Calculated properties

MnP-type iridium monosilicide by r²SCAN, harmonic -> highest phonon at Γ without the LO shift by r2SCAN 435 cm⁻¹, most imaginary phonon (negative, or 0 if there is none) by r2SCAN -30 cm⁻¹, lowest optical phonon at Γ (negative if imaginary) by r2SCAN 86 cm⁻¹, top of the phonon spectrum by r2SCAN 455 cm⁻¹, lowest phonon among the waves that double the cell (negative if imaginary) by r2SCAN 44 cm⁻¹
cubic Au₅Cd₈ in I4̄3m by r²SCAN, harmonic -> highest phonon at Γ without the LO shift by r2SCAN 158 cm⁻¹, most imaginary phonon (negative, or 0 if there is none) by r2SCAN -23 cm⁻¹, lowest optical phonon at Γ (negative if imaginary) by r2SCAN -23 cm⁻¹, top of the phonon spectrum by r2SCAN 165 cm⁻¹, lowest phonon among the waves that double the cell (negative if imaginary) by r2SCAN -11 cm⁻¹